Calculated properties

r²SCAN+rVV10 predicts that K2AgBi (space group Cmcm) (at 300 K) has a lattice thermal conductivity (a) of 0.79 W/(m K), a lattice thermal conductivity (b) of 0.69 W/(m K) and a lattice thermal conductivity (c) of 0.85 W/(m K).
r²SCAN with spin–orbit coupling predicts that p-type carriers in AgAl2CuTe4 (space group I-42m) (remark: The undoped crystal's own electrons and holes change the coefficient by 10 μV/K or more up to 10¹⁸ per cm³ at 900 K, and the second set's often at heavier doping and lower temperature too. Those values hang on the gap, and on giving electrons and holes the same relaxation time. r2SCAN usually makes a gap too narrow. HSE06 gives these bands a gap of 1.30 eV) has a Seebeck coefficient at 600 K (doping 1e+18 per cm³) of 548 μV/K, a Seebeck coefficient at 600 K (doping 1e+19 per cm³) of 356 μV/K, a Seebeck coefficient at 600 K (doping 1e+20 per cm³) of 195 μV/K and a Seebeck coefficient at 600 K (doping 1e+21 per cm³) of 87 μV/K.
r2SCAN predicts that BiCuOSe (space group P4/nmm) has a rms displacement at 298 K (Se, c) of 0.104 Å and a rms displacement at 298 K (Se, perpendicular to c) of 0.103 Å.
r²SCAN with spin–orbit coupling predicts that p-type carriers in Ca4Cu3P5Zn2 (space group P6_3/mmc) (remark: The undoped crystal's own electrons and holes change the coefficient by 10 μV/K or more up to 10¹⁹ per cm³ at 300 K, up to 10¹⁹ at 600 K and up to 10²⁰ at 900 K, and the second set's often at heavier doping and lower temperature too. Those values hang on the gap, and on giving electrons and holes the same relaxation time. r2SCAN usually makes a gap too narrow. HSE06 gives these bands a gap of 0.59 eV) has a Seebeck coefficient at 600 K (doping 1e+18 per cm³) of 69 μV/K, a Seebeck coefficient at 600 K (doping 1e+19 per cm³) of 90 μV/K and a Seebeck coefficient at 600 K (doping 1e+20 per cm³) of 99 μV/K.